Computed values

Ca2CdIrN (P4/mmm, #123) / DFT-r2SCAN / L*: 77 / CIELAB a* (+ red, − green): 0.00 / CIELAB b*: 0.00 / C*: 0.00
Au4Ti3Zn2 (C2/m, #12) / DFT-r2SCAN / volume: 16.3 Å³ per atom
Ag2Cl8MnRb (P-1, #2) / r2SCAN+U+rVV10 shifted to the HSE06 gap / refractive index n at 35° from [010] (λ = 589 nm): 1.36 / refractive index at 589 nm in a direction 25° from the a axis: 1.98 / refractive index at 17° from [001] at a wavelength of 589 nm: 2.21
Ba2NiSi3 (Fmmm, #69) / DFT-r2SCAN / bulk modulus B: 61 GPa
Au7YZn5 (Imm2, #44) / DFT-r2SCAN / minimum Zn–Zn interatomic distance: 2.60 Å / distance between the nearest gold and zinc atoms: 2.62 Å / distance between the nearest yttrium and gold atoms: 3.02 Å
AlCaLa (P63/mmc, #194) / DFT-r2SCAN / interband contribution to ε_2 at 0.5 eV: 30 / interband contribution to ε_2 at 0.75 eV: 25 / interband contribution to ε_2 at 1 eV: 30 / interband contribution to ε_2 at 1.25 eV: 43 / interband contribution to ε_2 at 1.5 eV: 26 / interband contribution to ε_2 at 2 eV: 21
Nd6S17Si4 (P-1, #2) / DFT-r2SCAN / electron effective mass in a direction tilted 14 degrees from the perpendicular to the ab plane: 3.1 m0 / m_e* at 23° from [1−10]: 4.4 m0 / m_e* at 17° from [110]: 7.8 m0
Cu2PtSn8 (C2/m, #12) / DFT-r2SCAN / ω_p: 4.12 eV / rms Fermi velocity ⟨v_F²⟩^(1/2): 7.19 ×10⁵ m/s / ρλ: 22.0 ×10⁻¹⁶ Ω m² / smallest principal plasma frequency: 3.75 eV / maximum plasma frequency: 4.72 eV / resistivity–mean free path product along the best axis: 17.8 ×10⁻¹⁶ Ω m²
CeCl8Na2Np (P-1, #2) / r2SCAN+U / volume: 29.6 Å³ per atom
AgCl4KRb2 (Cmcm, #63) / r2SCAN+rVV10 / number of 3p electrons per chlorine atom in filled states: 5.7 / mean energy of the filled chlorine 3p states measured from the valence band edge: -1.41 eV
Ru3Si2V3 (R3m, #160) / DFT-r2SCAN / optical reflectivity R at 450 nm: 60 % / optical reflectivity R at 550 nm: 56 % / optical reflectivity R at 633 nm: 55 % / optical reflectivity R at 650 nm: 55 %
GeMoO6U (P42nm, #102) / r2SCAN+U / energy above the hull (EAH): 55 meV/atom / mass density: 7.67 g/cc